First-principles data

HSE06@PBE predicts that sinoite (disilicon dinitride oxide) has a theoretical energy band gap of 6.51 eV.

HSE06@PBE gives Sn₂HfS₅Se in Cm a theoretical energy band gap of 1.33 eV.

SCAN gives a substitutional Te impurity at the S site (next to 3 Cd and 3 Zn) in ZnCdMgS₃ in P3m1 (sublattice concentration 1/12) (remark: doubtful: it includes the strain energy of another functional's geometry) a substitution energy of 1.50 eV.

DFT-PBE gives a substitutional Zn impurity at the Be site (site 5 of 10) in MnHfBe₂₄ in C2/m (sublattice concentration 1/24) a cell length a of 8.505 Å, a b lattice parameter of 7.403 Å, a c of 8.427 Å, an average distance from the dopant site to its 14 nearest neighbors of 2.460 Å and a relative change in volume per atom of 2.842 %.

DFT-r2SCAN gives the AlInSc₃N₅(010) surface in Imm2 (9.0-Å-thick slab) an ionization potential of 4.09 eV.

DFT-PBEsol predicts that the (11-20) surface of In3NP2 in P3m1 (3.9 Å film) has a surface energy σ of 0.48 J m-2.

PET-MAD-S 1.6 (machine-learned potential) predicts that the (11-20) surface of MgCdSe2 in P3m1 (4.3 Å film) has a surface energy σ of 0.37 J m-2.

DFT-PBEsol gives Te substituting for As in Al2PAs in R3m (1 in 7) a theoretical largest eigenvalue gap in the neighborhood of the Fermi level of 1.300 eV and a theoretical E_LUMO − E_HOMO of 0.000 eV.

HSE06@PBE gives the (11-20) surface of GeSi5 in P3m1 (3.9 Å film, hydrogen-capped) a theoretical energy band gap of 2.85 eV.

DFT-PBE gives a substitutional Si impurity at the Al site in A15 AlV₃ (sublattice concentration 1/8) a net magnetic moment of the simulation cell (spin only) of 3.802 μB and a largest local magnetic moment (spin contribution) of 0.146 μB.

DFT-PBE gives SnPb₄SeTe₄ in Imm2 a volume of 33.9 Å³ per atom.

DFT-PBEsol predicts that the (010) surface of TaNbC2 in C2/m (4.7 Å film) has a mean density of states in a window of roughly ±0.2 eV centred on EF of 0.620 states/eV per atom.

DFT-PBEsol predicts that a neutral vacancy on the Al sublattice (site 3 of 3) in Al₃GaO₆ in R3 (supercell size: 40 atoms) (remark: doubtful) has a net magnetic moment of the simulation cell (spin only) of 2.999 μB and a largest local magnetic moment (spin contribution) of 0.336 μB.

DFT-PBEsol predicts that a neutral Fe interstitial in FePCl in Pmn21 (24-atom cell, from the pure elements) (remark: doubtful: it includes the strain energy of another functional's geometry) has an energy of formation of 0.29 eV.

PET-OMAD-S (machine-learned potential) predicts that a neutral vacancy on the Te sublattice (site 1 of 4) in Mo₃TiS₄Te₄ in P3m1 (36-atom supercell, referenced to the pure elements) (remark: doubtful: it includes the strain energy of another functional's geometry) has an energy of formation of 0.99 eV.

SCAN predicts that a two-dimensional structure of Sn₂Ge₂Se₃S₅ (remark: doubtful: it includes the strain energy of another functional's geometry) has an E_mix (reference: SnGeSe₄ and SnGeS₄ sheets of the same type) of -1.212 meV/atom.